DFT results

Compound, Space group, Method, Energy difference ΔE with respect to the Pmc21 ordered configuration [meV/atom]
trigonal MgZnO2, P3m1, DFT-PBEsol, 2.406